DFT results

Compound	Space group	Case	Theory	Result
Th3ZrTiN5 (thorium zirconium titanium nitride)	No. 8	-	PBEsol	volume 14.1 Å³ per atom
Ca5Al2 intermetallic	No. 72	(112)-oriented surface	r2SCAN	surface energy 0.66 J/m²
Ti9Ru15Ge8	F-43m	-	r2SCAN	volume 13.9 Å³ per atom
BaSi2O5	P21/c	(001) surface	r2SCAN	surface energy 0.90 J/m²
Sr3Ru4O16 (strontium ruthenium oxide)	No. 81	-	HSE06	calculated band gap 0.00 eV
Ni2Ga3Sb (nickel gallium antimonide)	No. 160	-	r2SCAN	volume 16.1 Å³ per atom
TiSnF6	Fm-3m	-	G0W0 with spin-orbit coupling	calculated band gap 5.66 eV
RbZr4Cl5 (rubidium zirconium chloride)	No. 11	-	r²SCAN+rVV10	bulk modulus 25 GPa
SmYGe2 (samarium yttrium germanide)	No. 31	-	PBEsol	bulk modulus 86 GPa
CsLaCu2OI4	P2/m	(001) surface, another cut	PBEsol	surface energy 0.03 J/m²
Fe5GaAl2	I4/mmm	-	r2SCAN	volume 12.5 Å³ per atom
HfTaRu2	Fm-3m	(111) surface	r2SCAN	work function 3.38 eV